First-principles data

formula & symmetry & system & theory & remark & Seebeck coefficient at 600 K and a carrier concentration of 1e+18 cm⁻³ [μV K⁻¹] & Seebeck coefficient at 600 K and a carrier concentration of 1e+19 cm⁻³ [μV K⁻¹] & Seebeck coefficient at 600 K and a carrier concentration of 1e+20 cm⁻³ [μV K⁻¹] & Seebeck coefficient at 600 K and a carrier concentration of 1e+21 cm⁻³ [μV K⁻¹] \\
\hline
GeS & P4/nmm, No. 129 & mobile holes (h⁺) & HSE06 + spin-orbit coupling & - & 539 & 346 & 184 & 81 \\
LaSe2 & P21/c & holes & r²SCAN + spin-orbit coupling & The undoped crystal's own electrons and holes change the coefficient by 10 μV/K or more up to 10¹⁸ per cm³ at 600 K and up to 10¹⁹ at 900 K, and the second set's often at heavier doping and lower temperature too. Those values hang on the gap, and on giving electrons and holes the same relaxation time. r2SCAN usually makes a gap too narrow. HSE06 gives these bands a gap of 0.66 eV & 454 & 423 & 228 & 48 \\